Crystal	Case	Theory	Remark	NQCC C_Q for ¹⁷O [MHz]
amorphous InGaZnO4 of low density (5.24 g/cm³)	O atom (bonded to 1 In, 2 Ga and 1 Zn; 3.69 Å from the defect) at an O vacancy (charge 0; the missing O was bonded to 1 Ga and 2 Zn; nearest metals Zn at 1.4 Å, Zn at 1.6 Å, Ga at 1.6 Å, Zn at 3.5 Å and Ga at 3.6 Å)	HSE06 on r2SCAN geometries	such values missed their lab check; a learned potential made the glass	4.02